formula & symmetry & functional & computed direct band gap [eV] \\
\hline
C₅H₄O₃ & P2₁/c & optB88-vdW & 3.520 \\